interstitially incorporated H in amorphous In–Ga–Sn–Zn–O (atomic ratio In:Ga:Sn:Zn = 2:1:1:2) by HSE06 (relaxed in HSE06) (remark: a learned potential made the glass; not checked against measurements; the RPA puts such levels lower in energy) → standard deviation over samples of the transition level (+1/-1, between each charge's most stable site, counting only the hydride at -1) 0.18 eV
interstitial H in amorphous In-Sn oxide (In:Sn = 5:1) by HSE06 (relaxed in HSE06) (remark: a learned potential made the glass; not checked against measurements; the RPA puts such levels lower in energy; some of its traps are shallow in r2SCAN, and may ionise in a larger cell) → standard deviation over samples of the transition level (+1/-1, between each charge's most stable site) 0.20 eV